At the PBE+D3 level, a (112̄0) slab of GaAlO₃ (#161) (4.9 Å film) (remark: doubtful: it includes the strain energy of another functional's geometry) shows a surface energy of 1.94 J/m2.

According to GGA-PBEsol, a (110) slab of HfTaC₂ (#123) (6.8 Å film) has an average nearest-neighbor distance of 2.204 angstrom, a film thickness measured between the outermost atomic centers of 4.586 angstrom and a minimum nearest-neighbour distance of 2.087 angstrom.